Task: estimate the r2SCAN+rVV10 result for Ca2Y2ZnN4 [I4/mmm].
Answer: ΔEf -1.4 eV atom⁻¹

Task: estimate the r²SCAN result for CsKCu4S4 (cesium potassium copper sulfide) [Cmmm].
Answer: ΔEf -0.7 eV atom⁻¹

Task: estimate the HSEsol result for NaCuZnS2 (sodium copper zinc sulfide) [P3m1].
Answer: ΔEf -0.9 eV atom⁻¹

Task: estimate the GGA-PBE result for K3V5Se10 (potassium vanadium selenide) [P1].
Answer: ΔEf -0.9 eV atom⁻¹